Calculated properties

At the r²SCAN level, an O atom (bonded to 1 In, 1 Ga and 2 Zn; 3.62 Å from the defect) at interstitial H (charge +1; as a hydroxyl; nearest metals Zn at 2.3 Å, In at 2.6 Å, Ga at 2.6 Å, Zn at 2.7 Å and In at 3.0 Å) in a-InGaZnO4 cooled at a rate of 270 × 10¹² K/s (remark: not checked against measurements; a learned potential made the glass; without the cell's charged background, about 0.2 eV higher per unit of positive charge; with the core hole its sign may differ) shows an initial-state O 1s binding-energy shift (relative to its element's mean in the defect-free film) of 0.36 eV and an initial-state O 1s binding-energy shift (relative to the same atom without the defect) of 0.02 eV.